gas-phase I atom loss from BeI⁺ to form Be⁺ was studied in ωB97M-V//ωB97X-D3(BJ) (remark: not checked against measurements), where its dissociation energy D_0 equals 3.05 eV.
Within r2SCAN meta-GGA, an O atom (bonded to 1 In and 2 Ga; 3.53 Å from the defect) at an O vacancy holding two H (charge 0; as two H on metals; the missing O was bonded to 1 Ga and 3 Zn; nearest metals Ga at 1.8 Å, Zn at 2.0 Å, Zn at 2.2 Å, Zn at 2.2 Å and Ga at 3.0 Å) in amorphous multicomponent oxide with In, Ga and Zn cations in a mole ratio of 1:3:2 (remark: not checked against measurements; a learned potential made the glass; with the core hole its sign may differ) is found to have an initial-state oxygen 1s core-electron binding energy minus its mean value in the film without defects of -0.10 eV and an initial-state O 1s core-level binding energy shift relative to the same atom in the defect-free structure of -0.11 eV.
Within harmonic transition-state theory on RPBE//rev-vdW-DF2, the reaction Ni(tmeda)(C2H4)Cl* → Ni(tmeda)Cl* + C2H4* on Al/Ni-terminated NiAl(110) (tmeda: tetramethylethylenediamine) (remark: only an estimate, as no saddle converged) is found to have a log10 of the backward rate constant in site⁻¹ s⁻¹ at 300 °C and unit coverages of 9.2.
Within r2SCAN meta-GGA, interstitial H near the interface of SiO2 on the polar faces of 4H-SiC (1.2 Å into the amorphous SiO2 from interface 1, the Si face, (0001), of 4H-SiC against SiO2, bonded to 1 C at charge +2, bonded to 1 Si at charge -1, Fermi level at the VBM of 4H-SiC, against H2 molecules) (remark: one site in one model; includes a wider rearrangement of the stack; not checked against measurements) is found to have a formation energy for a defect charge of +2 of -1.19 eV and a formation energy for a defect charge of -1 of 1.71 eV.
Within r2SCAN meta-GGA, an O vacancy with added F near the interface of amorphous Al2O3 on amorphous InGaZn4O7 (0.1 Å into the amorphous Al2O3 from interface 1) (remark: one site in one model; a nearby site is lower; a lower state of another sort isn't counted; a lower structure may be missing; not checked against measurements) is found to have a passivation energy with respect to molecular F2 for E_F at midgap of amorphous InGaZn4O7 (exothermic < 0) of -4.29 eV and a reaction energy of passivation by HF with release of 1/2 H2, Fermi level at midgap of amorphous InGaZn4O7 (negative = exothermic) of -1.47 eV.
Within ωB97M-V//ωB97X-D3(BJ), the gas-phase dissociation Si(SiMe3)F3⁻ → Si(SiMe3)F2 + F⁻ (remark: not checked against measurements; the ion is at best metastable; a dipole-bound anion wouldn't show in this basis) is found to have a dissociation energy D_0 of 3.02 eV.
the Ti(0001)/Rh(111) interface (hcp/fcc) (stack given from the bottom upwards, 13:16 matched surface cells, coherency strain up to 0.8%, azimuthal misorientation 14° between successive crystals' close-packed rows) was studied in r2SCAN meta-GGA (remark: an idealized interface), where its Ti–Rh interlayer distance (Ti below, Rh above) equals 2.10 angstrom and its shortest Ti–Rh distance across the interface between the lower Ti and upper Rh slabs equals 2.29 angstrom.
Co_Ti in tetragonal TiBaO3 was studied in r²SCAN with HSE06 band edges (remark: the perfect host is probably unstable at 0 K; a charge may not be stable; this method missed its lab check), where its lowest stable defect charge state equals -3 e.
MoCl5 adsorbed at the bare (001) face of β-Mo2N (molecular adsorption, coverage 0.69 nm⁻²) was studied in r²SCAN+rVV10 (remark: the surface is metastable, as it has a lower form), where its shortest bond from adsorbate Mo to surface Mo equals 2.98 angstrom, its shortest Cl-Mo bond length between adsorbate and surface equals 2.43 angstrom and its largest adsorption-induced change in Mo-Cl bond length equals 0.234 angstrom.
Within r²SCAN+rVV10, MoF6 on NH-terminated TiN(111), with 1 ML NH in the next-layer N sites (molecular adsorption, coverage 1.08 nm⁻²) (remark: an idealized termination) is found to have a substrate deformation energy E_def,sub of 0.13 eV, an adsorbate deformation energy of 0.57 eV, an interaction energy of the deformed adsorbate and surface of -2.80 eV and an E_ads,nl (nonlocal dispersion part of the adsorption energy) of -0.25 eV.
Within rev-vdW-DF2, atomic Cl adsorbed on Ni-terminated δ-Ni2Si(100) (axes b < a < c) (remark: this method missed its lab check) is found to have an E_ads (negative if bound) of -3.56 eV and a formation energy with HCl(g) and H2(g) as reference states of -1.29 eV.
Within ωB97M-V/SMD//B3LYP-D4, NH3-promoted Si–N hydrolysis of the silicon nitride model cluster Si(NH2)2F-NHSiH3 in water (microsolvated by 3 extra waters, 1 mol/L etchant, associative route) (remark: this method missed its lab check) is found to have a ΔG(INT4) vs. separated reactants (adduct, 25 °C) of 13.7 kJ/mol, a Gibbs energy change from the separated reactants to the fifth transition state (Si–N bond rupture) at 25 °C of 28.4 kJ/mol and a relative free energy of the product complex (PC) at 25 °C, with the sum of the isolated reactants set to zero of -42.1 kJ/mol.